Calculated properties

According to HSE06+SOC, holes in rhombohedral Ga2BaSb2O7 [#155] has a S (900 K, doping 1e+18 cm⁻³) of 755 μV K⁻¹, a S (900 K, doping 1e+19 cm⁻³) of 557 μV K⁻¹, a S (900 K, doping 1e+20 cm⁻³) of 362 μV K⁻¹ and a S (900 K, doping 1e+21 cm⁻³) of 183 μV K⁻¹.

According to r²SCAN+SOC, holes in hexagonal AlMgY [#189] (remark: The undoped crystal's own electrons and holes change the coefficient by 10 μV/K or more up to 10²¹ per cm³ at 300 K, up to 10²¹ at 600 K and up to 10²¹ at 900 K, and the second set's often at heavier doping and lower temperature too. Those values, of which some even have their sign reversed, hang on the overlap, and on giving electrons and holes the same relaxation time. r2SCAN can close a real gap. HSE06 gives these bands no gap) has a S (900 K, doping 1e+18 cm⁻³) of -24 μV K⁻¹, a S (900 K, doping 1e+19 cm⁻³) of -24 μV K⁻¹, a S (900 K, doping 1e+20 cm⁻³) of -20 μV K⁻¹ and a S (900 K, doping 1e+21 cm⁻³) of 24 μV K⁻¹.

At the HSE06+SOC level, electrons in MgAs2O6 [P-31m] shows a S (900 K, doping 1e+18 cm⁻³) of -516 μV K⁻¹, a S (900 K, doping 1e+19 cm⁻³) of -320 μV K⁻¹ and a S (900 K, doping 1e+20 cm⁻³) of -142 μV K⁻¹.

At the r²SCAN+SOC level, electrons in tetragonal CaC4O4 [#141] shows a S (900 K, doping 1e+18 cm⁻³) of -799 μV K⁻¹, a S (900 K, doping 1e+19 cm⁻³) of -600 μV K⁻¹, a S (900 K, doping 1e+20 cm⁻³) of -402 μV K⁻¹ and a S (900 K, doping 1e+21 cm⁻³) of -206 μV K⁻¹.

According to HSE06+SOC, holes in orthorhombic HfLa2O5 [#62] has a S (900 K, doping 1e+18 cm⁻³) of 836 μV K⁻¹, a S (900 K, doping 1e+19 cm⁻³) of 638 μV K⁻¹, a S (900 K, doping 1e+20 cm⁻³) of 440 μV K⁻¹ and a S (900 K, doping 1e+21 cm⁻³) of 242 μV K⁻¹.

At the r²SCAN+SOC level, electrons in monoclinic Sn8Ba3Li4 [#12] (remark: The undoped crystal's own electrons and holes change the coefficient by 10 μV/K or more up to 10²⁰ per cm³ at 300 K, up to 10²¹ at 600 K and up to 10²¹ at 900 K, and the second set's often at heavier doping and lower temperature too. Those values hang on the overlap, and on giving electrons and holes the same relaxation time. r2SCAN can close a real gap. HSE06 gives these bands no gap) shows a S (900 K, doping 1e+18 cm⁻³) of -41 μV K⁻¹, a S (900 K, doping 1e+19 cm⁻³) of -41 μV K⁻¹, a S (900 K, doping 1e+20 cm⁻³) of -44 μV K⁻¹ and a S (900 K, doping 1e+21 cm⁻³) of -39 μV K⁻¹.

According to HSE06+SOC, electrons in orthorhombic perovskite ZnNaF3 has a S (900 K, doping 1e+18 cm⁻³) of -546 μV K⁻¹, a S (900 K, doping 1e+19 cm⁻³) of -349 μV K⁻¹ and a S (900 K, doping 1e+20 cm⁻³) of -165 μV K⁻¹.

According to r²SCAN+SOC, electrons in CuGaTeSe [I212121] (remark: The undoped crystal's own electrons and holes change the coefficient by 10 μV/K or more up to 10¹⁸ per cm³ at 900 K, and the second set's often at heavier doping and lower temperature too. Those values hang on the gap, and on giving electrons and holes the same relaxation time. r2SCAN usually makes a gap too narrow. HSE06 gives these bands a gap of 1.09 eV) has a S (900 K, doping 1e+18 cm⁻³) of -253 μV K⁻¹, a S (900 K, doping 1e+19 cm⁻³) of -217 μV K⁻¹ and a S (900 K, doping 1e+20 cm⁻³) of -140 μV K⁻¹.

According to HSE06+SOC, electrons in triclinic Na4SiO4 [#2] has a S (900 K, doping 1e+18 cm⁻³) of -541 μV K⁻¹, a S (900 K, doping 1e+19 cm⁻³) of -344 μV K⁻¹ and a S (900 K, doping 1e+20 cm⁻³) of -161 μV K⁻¹.

According to HSE06+SOC, holes in pyrochlore Hf2La2O7 [#227] has a S (900 K, doping 1e+18 cm⁻³) of 778 μV K⁻¹, a S (900 K, doping 1e+19 cm⁻³) of 580 μV K⁻¹, a S (900 K, doping 1e+20 cm⁻³) of 384 μV K⁻¹ and a S (900 K, doping 1e+21 cm⁻³) of 196 μV K⁻¹.

According to HSE06+SOC, holes in Ag2SnTeSe2 [Cmc21] has a S (900 K, doping 1e+18 cm⁻³) of 109 μV K⁻¹, a S (900 K, doping 1e+19 cm⁻³) of 432 μV K⁻¹, a S (900 K, doping 1e+20 cm⁻³) of 256 μV K⁻¹ and a S (900 K, doping 1e+21 cm⁻³) of 109 μV K⁻¹.

According to HSE06+SOC, holes in monoclinic Bi2Ca2O2Se3 [#12] has a S (900 K, doping 1e+18 cm⁻³) of 534 μV K⁻¹, a S (900 K, doping 1e+19 cm⁻³) of 374 μV K⁻¹, a S (900 K, doping 1e+20 cm⁻³) of 202 μV K⁻¹ and a S (900 K, doping 1e+21 cm⁻³) of 75 μV K⁻¹.